First-principles data

Task: estimate the r2SCAN+rVV10 result for orthorhombic K₅AuO₂I₂ (Pbam).
Answer: ΔH_f -1.4 eV per atom

Task: estimate the r2SCAN+rVV10 result for Ba2CuP2 (C2/m).
Answer: ΔH_f -1.0 eV per atom

Task: estimate the r2SCAN+rVV10 result for C16H18ClNO2S (P-1).
Answer: ΔH_f -0.1 eV per atom

Task: estimate the DFT (r2SCAN) result for trigonal Hf₂C (P-3m1).
Answer: ΔH_f -0.7 eV per atom

Q: What does DFT (r2SCAN) give for tetragonal Ti₃Rh₂Pd (P4/mmm)?
A: The ΔH_f is -0.7 eV per atom.

Q: What does DFT (r2SCAN) give for orthorhombic TbFe₆Ge₆ (Cmcm)?
A: The ΔH_f is -0.2 eV per atom.

Task: estimate the r2SCAN+U result for triclinic FeV(PO₄)₂F₂ (P-1).
Answer: ΔH_f -2.4 eV per atom

Task: estimate the r2SCAN+U result for MnNb2O6 (C2/m).
Answer: ΔH_f -2.8 eV per atom